Calculated properties

Compound, Functional, Active surface doping concentration [10¹⁹ cm⁻³]
"heavily gallium-doped germanium layer (3×10²⁰ cm⁻³, starting thickness 15 nm) on antimony-doped material (3×10¹⁷ cm⁻³) after a 2 s hold at 700 °C", VASP (PBE), 27.2
"diffused Ge junction (initial layer: 60 nm, As 1×10²⁰/cm³, substrate doping: Ga 1×10¹⁶/cm³, anneal: 0.06 s at 800 °C)", VASP (LDA), 5.68
"20 nm of Si with 1×10²¹ cm⁻³ As on 1×10¹⁸ cm⁻³ In, after 0.062 s at 1150 °C with 3 times the interstitials", r²SCAN solubility by mass action in a pair-diffusion simulation, 16.6
"20 nm of Si with 7×10²⁰ cm⁻³ P on 1×10¹⁸ cm⁻³ In, after 0.005 s at 1250 °C", r²SCAN solubility by mass action in a pair-diffusion simulation, 33.4